1. dissociative electron ionisation of isolated GaH(OH) (products: GaH, OH⁺, 2 e⁻): CCSD(T)//ωB97X-D3(BJ) (remark: not checked against measurements) 0 K thermochemical limit for the reaction 15.84 eV
2. gas-phase dissociation AuMe(C2H4) → AuMe + C2H4: PBE0-D3(BJ)//ωB97X-D3(BJ) (remark: not checked against measurements) BDE at 0 K 1.26 eV
3. reaction Ru(acac)2* → Ru(CH3C(O)CC(CH3)O)(acac)* + H* on Al-terminated RuAl(100), acac: acetylacetonate: harmonic transition-state theory on rev-vdW-DF2 (remark: this method missed its lab check on barriers; the barrier may be too low, as DFT didn't follow the whole path) log10 of the rate constant of the forward reaction in s⁻¹ at 200 °C -6.0, log10 of the rate constant of the forward reaction in s⁻¹ at 300 °C -2.6, log10 of the rate constant of the forward reaction in s⁻¹ at 400 °C -0.2, log10 kb (s⁻¹ per site, unit coverages) at 300 °C -4.3
4. the gas-phase dissociative electron attachment e⁻ + TaF4Cl → TaF3Cl + F⁻: CCSD(T)//ωB97X-D3(BJ) (remark: not checked against measurements) 0 K thermochemical limit for the reaction 2.56 eV
5. N substituting for O in a stack of amorphous Al2O3 sandwiched between TaN(001) electrodes, with 4.8 nm⁻² of excess O, 2.1 Å from the electrode's outer plane at interface 1, at a site bonded to 2 Al + 1 Ta, 8.0×10¹³ per cm²: LAK (remark: one site in one model; only its sign was checked against measurements) electron barrier shift (positive for an increase in effective work function) 0.04 eV
6. tetragonal AgTi2 (#139): PBEsol + Boltzmann transport with electron-phonon scattering (remark: the same calculation in r2SCAN missed its lab check) phonon-limited electrical resistivity along a at 295 K 29.3 uOhm cm, ρph along the c axis at 295 K 20.0 uOhm cm, phonon-limited ρ (295 K, from direction-averaged σ) 25.3 uOhm cm, EMFP at 295 K (ρλ product / phonon-limited resistivity) 5.12 nm
7. zinc blende Al0.75Sc0.25N with Be on 4.17% of the cation sites and O on 4.17% of the anion sites, stress-free, one quasi-random Al34Sc12Be2N46O2 cell: r²SCAN+rVV10 effective number of nearest neighbors of Al 4.0, mean bond length around Al 1.902 Å, effective number of nearest neighbors of Sc 4.0, mean bond length around Sc 2.060 Å, effective number of nearest neighbors of Be 3.0, mean bond length around Be 1.737 Å
8. a-In–Ga–Zn–O with cation ratio In:Ga:Zn = 2:1:3, O atom (bonded to 2 In, 1 Ga and 1 Zn; 3.38 Å from the defect) at interstitial H (charge -1; as H on metal; nearest metals In at 1.7 Å, Ga at 2.6 Å, Zn at 2.7 Å, Ga at 2.8 Å and Zn at 3.1 Å): r2SCAN (remark: not checked against measurements; a learned potential made the glass; usually not the lowest form at this charge; includes a lasting rearrangement of the glass; without the cell's charged background, about 0.2 eV higher per unit of positive charge; with the core hole its sign may differ) O 1s binding energy shift without final-state effects, relative to the O average in the defect-free film -0.06 eV, initial-state O 1s core-level shift (CLS) from the same atom's binding energy in the pristine structure -0.02 eV
9. adsorbed SiF2 on Si-terminated tetragonal WSi2(112): optB88-vdW//rev-vdW-DF2 (remark: the same calculation in rev-vdW-DF2 missed its lab check) adsorption energy E_ads (negative = bound) -1.83 eV, E_f [HF(g)/SiH4(g)/H2(g) reference] -3.02 eV
10. bixbyite In2O3 (Ia-3), Cu on In's site, in its lowest form at each charge: r2SCAN (remark: the supercell may bias an open shell's anisotropy; not checked against measurements) lower bound over defect orientations of the formation energy change per unit tensile biaxial strain in the (001) plane, charge -1, Fermi level at VBM 19 meV/%, maximum dE_f/dε over defect orientations for biaxial tensile strain in the (001) plane, q = -1, EF at the VBM 47 meV/%, dE_f/dε for uniaxial stress ∥ [110] (ε > 0 in tension, q = -1, EF = E_VBM, min. over orientations) -25 meV/%, upper limit over orientations of the formation energy vs. tensile strain slope, uniaxial stress along [110], charge -1, Fermi energy at the valence band edge 57 meV/%
11. α-Al2O3 (R-3c), Fe on Al's site, charge 0, spin 5/2, about C3 symmetry, nucleus: Al with 6 O at 1.85 to 1.97 Å, 3.56 Å from the atom with the most spin, mean of 3 alike: HSE06 (remark: the isotropic part lacks core polarization) ²⁷Al isotropic hyperfine coupling constant 0.82 MHz, axial hyperfine coupling constant b of ²⁷Al with A∥ = a + 2b 0.49 MHz
12. cubic rhodium aluminide (#221), free-standing [100] nanowire (d = 0.48 nm), 4 atoms per repeat, as Al2Rh2: RPBE on rescaled r²SCAN geometries largest local magnetic moment on any atom 0.34 μB, minimum atomic magnetic moment m_min (negative when opposite to the largest moment) 0.00 μB, Σμ_i over all atoms in the 4-atom cell 0.68 μB
13. 4H-SiC (P63mc), interstitial W, 4H polytype, charge +2, atom: W with 6 C at 2.09 to 2.42 Å and 6 Si at 2.24 to 2.66 Å, part of the defect: r²SCAN ΔSCF (remark: such values missed their lab check, which had only other elements) ΔEB(W 4f) relative to W_i (q = 0) 2.24 eV, initial-state term of ΔEB(W 4f) (reference: interstitial W, defect charge 0) 2.23 eV, W 4f XPS shift due to final-state effects (referenced to interstitial tungsten in the 0 charge state) 0.01 eV
14. a-In–Ga–Zn–O with cation ratio In:Ga:Zn = 1:3:2, O atom (bonded to 1 In, 2 Ga and 1 Zn; 3.59 Å from the defect) at an O vacancy holding one H (charge +1; as H on metal; the missing O was bonded to 2 In, 1 Ga and 1 Zn; nearest metals In at 2.1 Å, In at 2.2 Å, Ga at 2.2 Å, Zn at 2.6 Å and Zn at 3.6 Å): HSE06 on r²SCAN geometries (remark: such values missed their lab check; a learned potential made the glass) ¹⁷O NMR quadrupolar coupling parameter C_Q 2.70 MHz
15. clean p(2×2)-reconstructed Si(100) surface with asymmetric dimers, AsH3 adsorbed, 1.18 nm² cell: r²SCAN+rVV10 molecular adsorption energy, E(surface + molecule) − E(surface) − E(molecule) -1.00 eV
16. (3-aminopropyl)triethoxysilane adsorbed on α-cristobalite SiO2(101) with 2.4 OSiMe3 and 2.4 OH per nm², coverage 0.61 per nm², intact: rev-vdW-DF2//r²SCAN+rVV10 (remark: not checked against measurements; one of several forms of this termination) adsorption energy (negative if bound) -1.32 eV
17. Ga-Zn-O in the amorphous phase (Ga:Zn at. ratio 1:1), Zn atom (bonded to 4 O; 3.23 Å from the defect) at an O vacancy holding one H (charge -1; as H on metal; the missing O was bonded to 2 Ga and 1 Zn; nearest metals Ga at 1.9 Å, Zn at 1.9 Å, Ga at 2.4 Å, Zn at 3.2 Å and Ga at 3.3 Å): LAK on r²SCAN geometries (remark: such values missed their lab check; a learned potential made the glass; metals trap two of the electrons, and in HSE06 such forms are almost never as stable as charge +1) nuclear quadrupole coupling constant C_Q of ⁶⁷Zn 27.9 MHz
18. InGaZnO4 (amorphous), Zn atom (with a share of the trapped electrons; neighbours O at 1.97, 2.04 and 2.05 Å; nearest metal Ga at 2.50 Å; 4.31 Å from the defect) at interstitial H (charge -1; as a hydroxyl; nearest metals Ga at 2.2 Å, Zn at 2.3 Å, Ga at 2.7 Å, Ga at 2.7 Å and In at 3.0 Å): HSE06 on r²SCAN geometries (remark: such values missed their lab check; a learned potential made the glass; metals trap two of the electrons, and in HSE06 such forms are almost never as stable as charge +1) nuclear quadrupole coupling constant C_Q of ⁶⁷Zn -19.6 MHz, EFG asymmetry parameter η 0.40
19. surface reaction CH3NC(CH3)NCHO(ads) + O(ads) → CH3NC(CH3)NCO(ads) + OH(ads) on Cu(111): optB88-vdW//rev-vdW-DF2 (remark: not checked against measurements) reaction energy for separately adsorbed reactants and products 0.23 eV
20. monoclinic zirconia (#14), magnesium-for-zirconium substitution (MgZr), charge -1, spin 1/2, about C1 symmetry, nucleus: Zr with 7 O at 2.05 to 2.25 Å, 2.25 Å from the atom with the most spin: PBEsol on HSE06 geometries (remark: this charge is never the stable one; the isotropic part is numerically unsure by about 3 MHz; the isotropic part lacks core polarization) ⁹¹Zr Fermi contact term A_iso 8.48 MHz
21. monoclinic hafnium oxide (#14), oxygen vacancy defect (VO), on the O site with 3 Hf neighbours at a mean 2.08 Å, net spin 1 μB at charge +1 and 0 μB at charge 0, in a metastable form at charge 0: HSE06 (remark: such energies were too low in their lab check) photon energy of vertical emission on electron capture at charge +1, if radiative 0.60 eV, E_opt (vertical), electron photoionization to the conduction band from charge 0 2.68 eV
22. In-Zn-O in the amorphous phase (In:Zn at. ratio 1:3), O atom (bonded to 1 In and 4 Zn at 1.99 to 2.44 Å), defect-free, quenched sample 4: r²SCAN with semicore states (remark: such values missed their lab check; a learned potential made the glass) ¹⁷O NMR quadrupolar coupling parameter C_Q 2.69 MHz
23. bare TiN(100), reaction PhSH → SPh* + H* (by S-H scission, with the H going to the surface's N; PhSH = benzenethiol), 1.16 nm² cell: r²SCAN+rVV10 Bader net atomic charge of the reacting Ti at the saddle point 1.85 e, Bader net atomic charge of the reacting N at the saddle point -1.75 e, Bader net atomic charge of the reacting S at the saddle point -0.26 e, Bader net atomic charge of the reacting H at the saddle point 0.23 e
24. beta-gallium oxide (#12), nitrogen–fluorine complex (NO–FO), charge +1, spin 1/2, on the O site with 3 Ga at a mean 1.91 Å and the O site with 3 Ga at a mean 1.87 Å, about C1 symmetry, nucleus: O with 3 Ga at 1.80 to 1.97 Å, 2.88 Å from the atom with the most spin: r²SCAN on HSE06 geometries electric quadrupole interaction constant eQV_zz/h of O-17 5.96 MHz, local spin population from Voronoi analysis 0.033 electrons
25. (2×2) phase of fcc-site O on Ir(111) at 1/4 ML coverage, intact adsorbed SiMe2(NMe2)2, coverage 0.98 per nm²: r²SCAN on r²SCAN+rVV10 geometries surface work function in the presence of the adsorbate 3.98 eV
26. hydroxylated (0001) face of hexagonal La2O3 at an areal OH density of 10.0 nm⁻², reaction HfCl4 → HfCl3* + Cl*, 1.20 nm² cell, gas at 10 Pa: transition-state theory on optB88-vdW//r²SCAN+rVV10 (remark: r2SCAN+rVV10 missed its lab check on sticking probabilities; other bonds change too; the slab has a lower form; the surface has many forms, and lower ones may exist) log10 of the backward rate constant (s⁻¹) at 250 °C 3.2
27. amorphous GeO2, reaction Ge-O + H2O → Ge-OH + H-O of one molecule with one Ge-O bond, at one 1.77 Å bond picked for a low transition state and for a low product, with the attacked Ge bonded to 4 O, and the leaving O to 2 Ge at an angle of 114° to the bond: r²SCAN+rVV10 (remark: barely checked against measurements; a learned potential made the glass; probably about 0.2 eV too low, to judge by coupled cluster on molecules) E(TS) − E(free molecule) − E(empty glass) -0.13 eV, activation energy Ea from the lowest-energy pre-reaction state at the bond 0.54 eV
28. an O vacancy in amorphous In-Ga-Zn oxide (In:Ga:Zn = 3:2:1), 174-atom sample no. 1, Fermi level at the conduction band minimum, against ½O2: HISS (remark: a learned potential made the glass; not checked against measurements; the highest saddle's energy is only estimated) formation plus migration energy for long-range diffusion, from the lowest-energy site, charge state +2 4.72 eV
29. SiH2N(CH3)2(ads) → N(CH3)2(ads) + SiH2(ads) on Mo(111): rev-vdW-DF2 (remark: this method missed its lab check) ETS − EIS, with the adsorbed reactant as initial state 0.62 eV
30. interstitial oxygen at an asymmetric 64° grain boundary in hexagonal close-packed ruthenium, boundary planes (8 -9 1 12)/(3 2 -5 -18), site ranked 3 of 159 from the most stable by a learned potential, 0.8 solute atoms per nm²: r2SCAN smallest distance between an oxygen atom and any ruthenium atom 1.96 Å, O solute Bader net charge -0.99 e, Voronoi volume of the oxygen solute atom 12.1 Å³
31. an adlayer of NH2 on Mo/Si-terminated tetragonal MoSi2(110), 1.25 nm² cell: RPBE//rev-vdW-DF2 (remark: not checked against measurements) mean formation energy per adsorbate at 0.8 per nm², against NH3(g) and H2(g) -0.36 eV, mean formation energy per adsorbate at 3.2 per nm², against NH3(g) and H2(g) -0.25 eV, mean formation energy per adsorbate at 5.6 per nm², against NH3(g) and H2(g) -0.13 eV, mean formation energy per adsorbate at 7.2 per nm², against NH3(g) and H2(g) -0.07 eV, mean formation energy per adsorbate at 8.8 per nm², against NH3(g) and H2(g) 0.01 eV
32. gaseous CuF2, name: copper difluoride: r²SCAN-D4//ωB97X-D3(BJ) (remark: an electronic state is unsure) vertical ionisation energy (VIE) 12.23 eV